DFT results

We ran SOGGA on PtNiGeSi (Pmm2) (at 5 GPa) and found that its frequency of the lowest Γ-point optical mode (negative values denote imaginary frequencies) is 141.4 cm⁻¹. When Ti$_{2}$Mo$_{2}$Pt (I4/mmm) is calculated with PET-OMat-S (machine-learned potential), the frequency of the lowest Γ-point optical mode (negative values denote imaginary frequencies) is 100.8 cm⁻¹.